Simulation summary

Zr2InN3 (space group Immm) was studied in PBEsol, where its density of states within about 0.4 eV of the Fermi level equals 0.330 states/eV per atom.
Mg4I5Br3 (space group Cm) was studied in PET-OMAD-S+D3(BJ) (machine-learned potential), where its volume equals 28.9 Å³/atom.
Within PBE, a (10-10)-oriented hexagonal cadmium selenide surface (3.8 Å thin film) is found to have a surface energy of 0.20 J/m2.
Within rev-vdW-DF2, Bi3SbS6 (space group Cm) is found to have a volume of 25.3 Å³/atom.
The point defect Vac_In⁰ in YSc2InN4 (space group I-4m2) (supercell of 32 atoms) was studied in PBE (remark: doubtful), where its net spin moment of the cell equals 0.340 μB and its largest spin moment on one atom equals 0.086 μB.
Within PBEsol, the point defect Vac_Mo⁰ in TaWMoN3 (space group R3) (supercell of 24 atoms) is found to have a density of states within about 0.4 eV of the Fermi level of 0.269 states/eV per atom.
a (100)-oriented W2FeB2 surface (space group Immm) (11.1 Å thin film) was studied in PBE (remark: doubtful), where its calculated band gap equals 0.00 eV.
Within LDA, a (110)-oriented HfTi2 surface (space group C2/m) (8.8 Å thin film) is found to have a calculated band gap of 0.00 eV.
The point defect As_Se (next to 3 Nb) in NbWSe4 (space group P-6m2) (1-in-16 replacement) was studied in rev-vdW-DF2, where its density of states within about 0.4 eV of the Fermi level equals 0.448 states/eV per atom.
Within GFN1-xTB (tight binding), ordered BeTe0.5Se0.5 (space group Cm) is found to have a volume of 19.2 Å³/atom.
Within PET-MAD-S 1.6 (machine-learned potential), KSbSe2 (space group P2/c) is found to have a shear modulus (Hill average) of 6.34 GPa, a Young's modulus (Hill average) of 16.75 GPa, a Poisson's ratio (Hill average) of 0.322, a longitudinal speed of sound in a polycrystal of 2.458 km/s, a transverse speed of sound in a polycrystal of 1.261 km/s and an elastic Debye temperature of 130.8 K.
The point defect Y_Hf (site 2 of 3) in Hf3ZrS7Se (space group P1) (1-in-6 replacement) was studied in PBE+D3(BJ), where its calculated widest gap near the Fermi level equals 0.475 eV and its calculated gap between filled and empty levels equals 0.000 eV.
Within PBEsol, a neutral Se vacancy (next to 3 Fe and 3 Mn) in Mn2FeSSe2 (space group P3m1) (24-atom cell) is found to have a mean outward shift of the defect site's first shell of neighbours of 0.068 Å and a largest shift of a host atom of 0.504 Å.
Within PET-OMat-S (machine-learned potential), a (11-20)-oriented Na3I2Br surface (space group P-6m2) (6.5 Å thin film) is found to have a surface energy of 0.17 J/m2.
Within HSEsol, a two-dimensional (2D) nanosheet of ScAlSe3 (space group P3m1) (1-layer) (remark: doubtful) is found to have an electron affinity of 3.07 eV.
NaCuHf2Se5 (space group Cmcm) was studied in r²SCAN (remark: doubtful: it includes the strain energy of another functional's geometry), where its formation energy equals -1.34 eV/atom.
Within EAM (force field), a (0001)-oriented hexagonal close-packed ruthenium metal surface (17.0 Å thin film) is found to have a surface energy of 3.03 J/m2.
AlInPSb (space group Cm) was studied in PBE, where its formation energy equals -0.23 eV/atom.
Within r²SCAN, a (110)-oriented thorium digermanide surface (space group I41/amd) (7.1 Å thin film) is found to have a density of states within about 0.2 eV of the Fermi level of 0.457 states/eV per atom.
Within revPBE, a (0001)-oriented Li3Ga2 surface (space group R-3m) (9.2 Å thin film) is found to have a work function of 3.83 eV.
Zn2HfO4 (space group Fd-3m) was studied in PBEsol, where its volume equals 11.5 Å³/atom.
Within PBEsol, Hf2TiZr3N4 (space group Cm) is found to have a volume of 13.5 Å³/atom.
Within HSE06, Sn2Pb6Se5TeS2 (space group Pm) (remark: doubtful: it includes the strain energy of another functional's geometry) is found to have an energy of mixing from Sn2Pb6Se5Te3 and Sn2Pb6Se5S3 in the Pm structure of 6.917 meV/atom.
The point defect Co_V in Ti2VN3 (space group I4/mmm) (1-in-5 replacement) was studied in BLYP (remark: doubtful: it includes the strain energy of another functional's geometry), where its substitution energy equals 2.76 eV.